ZrTa6C7 (R-3m), +1.5% biaxial strain in the (0001) plane
functional: DFT (PBEsol)
strain perpendicular to the (0001) plane: -1.042 %

Li$_{2}$NbO$_{6}$Ta (#146), +2.4% biaxial strain in the (0001) plane
functional: DFT (PBE)
strain perpendicular to the (0001) plane: -0.538 %

MoS$_{2}$Se$_{2}$W (#187), +2.4% biaxial strain in the (0001) plane
functional: PBE+D3(BJ)
strain perpendicular to the (0001) plane: -0.824 %

ordered In$_{1.5}$Ga$_{0.5}$O$_{3}$ (#146), +1.2% biaxial strain in the (0001) plane
functional: DFT (PBE)
strain perpendicular to the (0001) plane: -1.070 %

As$_{7}$GaIn$_{6}$ (#160), -0.5% biaxial strain in the (0001) plane
functional: DFT (PBE)
strain perpendicular to the (0001) plane: 0.282 %

Cd$_{2}$GeO$_{6}$Sn (#146), +1.6% biaxial strain in the (0001) plane
functional: DFT (PBE)
strain perpendicular to the (0001) plane: -1.397 %

AsCdHgI (#160), -1% biaxial strain in the (0001) plane
functional: DFT-LDA
strain perpendicular to the (0001) plane: 0.676 %

PRuSc (#189), -2% biaxial strain in the (0001) plane
functional: DFT (PBE)
strain perpendicular to the (0001) plane: 1.672 %

BiTeCl (P63mc), +3% biaxial strain in the (0001) plane
functional: PBE+D3(BJ)
strain perpendicular to the (0001) plane: -3.794 %

Li$_{8}$O$_{6}$W (#148), -3% biaxial strain in the (0001) plane
functional: DFT (PBEsol)
strain perpendicular to the (0001) plane: 2.263 %

As$_{3}$GaIn$_{3}$Sb (#160), -0.5% biaxial strain in the (0001) plane
functional: DFT (PBE)
strain perpendicular to the (0001) plane: 0.265 %

ordered CdS$_{0.5}$Se$_{0.5}$ (#187), -1.2% biaxial strain in the (0001) plane
functional: r2SCAN meta-GGA
strain perpendicular to the (0001) plane: 0.937 %